DFT results

Calculations on the (010) facet of V₇Ru₅ intermetallic (space group Cmmm) (12.6 Å thin film) with r2SCAN meta-GGA yield an average nearest-neighbor distance ⟨dNN⟩ of 2.512 Å, a film thickness t from the outermost nuclear positions of 10.59 Å and a shortest interatomic distance d_min of 2.427 Å.
With HSE06 hybrid DFT, we obtain for the (110) surface of ZrSnO4 (space group C2/c) (9.2 Å film) an average nearest-neighbor distance ⟨dNN⟩ of 2.000 Å, a film thickness t from the outermost nuclear positions of 8.660 Å and a shortest interatomic distance d_min of 1.931 Å.
With r2SCAN meta-GGA, we obtain for a MoNb₃CN₂(100) slab (space group Immm) (4.4 Å thin film) an average nearest-neighbor distance ⟨dNN⟩ of 2.141 Å, a film thickness t from the outermost nuclear positions of 2.696 Å and a shortest interatomic distance d_min of 2.102 Å.
Calculations on the (010) facet of Ca₃Ni₂Sn₄ intermetallic (space group C2/m) (6.8 Å thin film) with r2SCAN meta-GGA yield an average nearest-neighbor distance ⟨dNN⟩ of 2.711 Å, a film thickness t from the outermost nuclear positions of 5.153 Å and a shortest interatomic distance d_min of 2.418 Å.
Calculations on the (100) surface of Ag2SbS3 (space group Imm2) (9.2 Å film) with r2SCAN meta-GGA yield an average nearest-neighbor distance ⟨dNN⟩ of 2.402 Å, a film thickness t from the outermost nuclear positions of 7.595 Å and a shortest interatomic distance d_min of 2.321 Å.
Calculations on the (100) facet of Ni₄Au₂Sn₇ intermetallic (space group C2/m) (19.7 Å thin film) with r2SCAN meta-GGA yield an average nearest-neighbor distance ⟨dNN⟩ of 2.608 Å, a film thickness t from the outermost nuclear positions of 18.01 Å and a shortest interatomic distance d_min of 2.522 Å.
Calculations on a (101̄0)-cut slab of La₂Ir intermetallic (~11 Å thick, outermost La replaced by Ce) with DFT (PBEsol) yield an average nearest-neighbor distance ⟨dNN⟩ of 2.744 Å, a vertical height h between the lowest and highest atoms of 8.890 Å and a first-neighbor distance from a substitutional site to the film's host atoms of 2.638 Å.
Calculations on a 2D form of In₂Te₃ (indium telluride) (space group P1) (3-layer) with rVV10 yield an average nearest-neighbor distance ⟨dNN⟩ of 2.868 Å, a vertical height h between the lowest and highest atoms of 27.83 Å and a mean interlayer d-spacing of 10.26 Å.
With DFT (PBEsol), we obtain for the (101̄0) facet of MnAl₅ intermetallic (space group P6₃22) (8.2 Å thin film) (remark: doubtful) an average nearest-neighbor distance ⟨dNN⟩ of 2.539 Å, a film thickness t from the outermost nuclear positions of 7.062 Å and a shortest interatomic distance d_min of 2.389 Å.
Calculations on the (110) facet of NbRuCu intermetallic (space group I4mm) (9.1 Å thin film) with r2SCAN meta-GGA yield an average nearest-neighbor distance ⟨dNN⟩ of 2.558 Å, a film thickness t from the outermost nuclear positions of 7.014 Å and a shortest interatomic distance d_min of 2.479 Å.
Calculations on the (112̄0) facet of MgCrF₆ (magnesium chromium fluoride) (space group P312) (7.2 Å thin film) with r2SCAN meta-GGA yield an average nearest-neighbor distance ⟨dNN⟩ of 1.797 Å, a film thickness t from the outermost nuclear positions of 7.473 Å and a shortest interatomic distance d_min of 1.680 Å.
Calculations on the (100) facet of MoCo₃ intermetallic (space group Pmmn) (4.0 Å thin film) with r2SCAN meta-GGA (remark: doubtful) yield an average nearest-neighbor distance ⟨dNN⟩ of 2.420 Å, a film thickness t from the outermost nuclear positions of 1.996 Å and a shortest interatomic distance d_min of 2.414 Å.
With r2SCAN+rVV10, we obtain for a 2D form of SnZrO₃ (tin zirconium oxide) (space group R3̄) (3-layer) an average nearest-neighbor distance ⟨dNN⟩ of 2.106 Å.
With DFT (PBEsol), we obtain for a (0001)-cut slab of Mn₃Co intermetallic (~8 Å thick, outermost Co replaced by Ru) an average nearest-neighbor distance ⟨dNN⟩ of 2.316 Å, a vertical height h between the lowest and highest atoms of 6.157 Å and a first-neighbor distance from a substitutional site to the film's host atoms of 2.464 Å.
Calculations on the (11-20) surface of YNiAl4Ge2 (space group R-3m) (8.1 Å film) with r2SCAN meta-GGA yield an average nearest-neighbor distance ⟨dNN⟩ of 2.480 Å, a film thickness t from the outermost nuclear positions of 6.551 Å and a shortest interatomic distance d_min of 2.338 Å.
Calculations on the (100) surface of Zr2Ge (space group I4/mmm) (3.9 Å film) with r2SCAN meta-GGA yield an average nearest-neighbor distance ⟨dNN⟩ of 2.722 Å, a film thickness t from the outermost nuclear positions of 2.544 Å and a shortest interatomic distance d_min of 2.675 Å.
With r2SCAN meta-GGA, we obtain for the (010) facet of CrPtNi₃ intermetallic (space group C2/m) (3.6 Å thin film) an average nearest-neighbor distance ⟨dNN⟩ of 2.295 Å, a film thickness t from the outermost nuclear positions of 2.180 Å and a shortest interatomic distance d_min of 1.804 Å.
Calculations on the (010) facet of Ag₇Cu₃ intermetallic (space group Amm2) (4.0 Å thin film) with r2SCAN meta-GGA yield an average nearest-neighbor distance ⟨dNN⟩ of 2.614 Å, a film thickness t from the outermost nuclear positions of 2.821 Å and a shortest interatomic distance d_min of 2.380 Å.
With r2SCAN meta-GGA, we obtain for a Mo₃GeSi₅(010) slab (space group Imm2) (19.3 Å thin film) an average nearest-neighbor distance ⟨dNN⟩ of 2.572 Å, a film thickness t from the outermost nuclear positions of 17.69 Å and a shortest interatomic distance d_min of 2.514 Å.
Calculations on the (001) surface of Ti5Se4 (space group I4/m) (3.4 Å film) with r2SCAN meta-GGA yield an average nearest-neighbor distance ⟨dNN⟩ of 2.504 Å, a film thickness t from the outermost nuclear positions of 2.721 Å and a shortest interatomic distance d_min of 2.500 Å.
With DFT (PBEsol), we obtain for the (101) facet of CoIn₂ intermetallic (space group I4/mcm) (6.3 Å thin film) an average nearest-neighbor distance ⟨dNN⟩ of 2.570 Å, a film thickness t from the outermost nuclear positions of 4.665 Å and a shortest interatomic distance d_min of 2.512 Å.
With r2SCAN meta-GGA, we obtain for a Pt₂GeBi(010) slab (space group Pbcm) (10.9 Å thin film) an average nearest-neighbor distance ⟨dNN⟩ of 2.587 Å, a film thickness t from the outermost nuclear positions of 9.405 Å and a shortest interatomic distance d_min of 2.487 Å.
Calculations on the (112̄0) facet of Pt₂CuIn₄ intermetallic (space group R3̄m) (4.3 Å thin film) with r2SCAN meta-GGA yield an average nearest-neighbor distance ⟨dNN⟩ of 2.651 Å, a film thickness t from the outermost nuclear positions of 2.445 Å and a shortest interatomic distance d_min of 2.610 Å.
Calculations on the (110) facet of CoNi₅Cu₄ intermetallic (space group P4/mmm) (3.5 Å thin film) with r2SCAN meta-GGA yield an average nearest-neighbor distance ⟨dNN⟩ of 2.386 Å, a film thickness t from the outermost nuclear positions of 1.764 Å and a shortest interatomic distance d_min of 2.351 Å.
With r2SCAN meta-GGA, we obtain for the (100) surface of Y2RhNiAl (space group Imm2) (8.2 Å film) an average nearest-neighbor distance ⟨dNN⟩ of 2.582 Å, a film thickness t from the outermost nuclear positions of 6.317 Å and a shortest interatomic distance d_min of 2.410 Å.
With HSE06 hybrid DFT, we obtain for an ordered PbS₀.₅Se₀.₂₅Te₀.₂₅(101̄0) slab (space group R3̄m) (6.2 Å thin film) an average nearest-neighbor distance ⟨dNN⟩ of 2.764 Å, a film thickness t from the outermost nuclear positions of 6.689 Å and a shortest interatomic distance d_min of 2.534 Å.
With HSE06 hybrid DFT, we obtain for the (112̄0) facet of SrAg₂Te₂ (strontium silver telluride) (space group P3̄m1) (6.9 Å thin film) an average nearest-neighbor distance ⟨dNN⟩ of 2.885 Å, a film thickness t from the outermost nuclear positions of 4.997 Å and a shortest interatomic distance d_min of 2.765 Å.
With HSE06 hybrid DFT, we obtain for a Cd₂OS(010) slab (space group Cm) (5.8 Å thin film) an average nearest-neighbor distance ⟨dNN⟩ of 2.209 Å, a film thickness t from the outermost nuclear positions of 4.453 Å and a shortest interatomic distance d_min of 2.066 Å.
Calculations on the (110) surface of CaSc4Ga5 (space group P4/mmm) (4.8 Å film) with r2SCAN meta-GGA yield an average nearest-neighbor distance ⟨dNN⟩ of 2.883 Å, a film thickness t from the outermost nuclear positions of 2.960 Å and a shortest interatomic distance d_min of 2.810 Å.
Calculations on the (001) facet of FrRb₂TaTe₄ (francium rubidium tantalum telluride) (space group I4̄2m) (9.2 Å thin film) with HSE06 hybrid DFT yield an average nearest-neighbor distance ⟨dNN⟩ of 3.015 Å, a film thickness t from the outermost nuclear positions of 7.319 Å and a shortest interatomic distance d_min of 2.598 Å.
With r2SCAN meta-GGA, we obtain for the (010) facet of Sc₅S₆ (scandium sulfide) (space group C2/m) (10.9 Å thin film) an average nearest-neighbor distance ⟨dNN⟩ of 2.530 Å, a film thickness t from the outermost nuclear positions of 9.445 Å and a shortest interatomic distance d_min of 2.462 Å.
With DFT (PBEsol), we obtain for the (110) facet of Co₄Ni₃ intermetallic (space group Immm) (4.0 Å thin film) an average nearest-neighbor distance ⟨dNN⟩ of 2.363 Å, a film thickness t from the outermost nuclear positions of 1.954 Å and a shortest interatomic distance d_min of 2.340 Å.